Calculations on zincblende Si0.5Ge0.5 with GFN1-xTB (tight binding) yield a calculated band-gap energy of 0.34 eV. Measurements on Si0.5Ge0.5 (alloy, amorphous) find an optical gap of 1.45 eV (film, hydrogenated a-Si,Ge:H, about 50 at.% Ge, glow discharge, Tauc plot).
With non-SCC DFTB (tight binding), we obtain for beta-cristobalite silica (I-42d, No. 122) (biaxially strained by +0.75% in the (001) plane) a strain energy of 0.194 meV atom⁻¹ and an average in-plane normal stress (+ tensile, − compressive) of 0.293 GPa.
With PBEsol, we obtain for Nb4Al2CN (P-3m1, No. 164) a calculated density of 6.663 g/cm3, a mean distance to the closest neighbouring atom of 2.333 angstrom, a lattice parameter a of 3.053 angstrom, a c lattice constant of 13.95 angstrom and an average Nb-site bond length (3 nearest neighbors) of 2.165 angstrom.
Calculations on NbIr2Al (P4/mmm, No. 123) with LDA yield a calculated band-gap energy of 0.00 eV.
With WC, we obtain for YGaN2 (P-4m2, No. 115) (fixed InGaN2 cell) a calculated band-gap energy of 0.52 eV.
Calculations on ordered Sn0.25Si0.75 (P-4m2, No. 115) (biaxially strained by -0.75% in the (001) plane) with HSE06 yield a calculated Eg^dir of 1.076 eV.
Calculations on α-titanium (P63/mmc, No. 194) (at p = 12 GPa) with RPBE (remark: doubtful) yield a mean Fermi velocity ⟨vF⟩ of 2.682 10⁵ m/s.
Calculations on KZnAs (P63/mmc) with SCAN yield a calculated band-gap energy of 0.74 eV.
Calculations on ordered W0.5Mo0.5Si2 (Cmmm, No. 65) with PBEsol yield an E_f of -0.53 eV/atom.
Calculations on NbSiAs (P4/nmm) (at 6 GPa) with LDA yield an average DOS within approximately ±0.2 eV of the Fermi level of 0.188 states/eV per atom.
With rev-vdW-DF2, we obtain for ScAgSe2 (P-3m1) (+1.5% biaxial strain in the (0001) plane, other dimensions held) a CBM effective mass of 0.62 m_0.
With PBE, we obtain for Pt3Au (Pm-3m, No. 221) an average DOS within approximately ±0.4 eV of the Fermi level of 1.060 states/eV per atom.